Calculated properties

[DFT-r2SCAN] InGaZnO4 in a low-density amorphous state at 5.53 g/cm³, In atom (bonded to 5 O; to 6 O without the defect; 2.47 Å from the defect) at an O vacancy (charge +2; the missing O was bonded to 2 In and 1 Ga; nearest metals In at 2.5 Å, Ga at 3.0 Å, In at 3.0 Å, Zn at 3.1 Å and In at 3.3 Å) (remark: not checked against measurements; a learned potential made the glass; without the cell's charged background, about 0.2 eV higher per unit of positive charge; with the core hole its sign may differ): initial-state In 1s binding-energy shift (relative to its element's mean in the defect-free film) = 0.23 eV, initial-state In 1s binding-energy shift (relative to the same atom without the defect) = 0.21 eV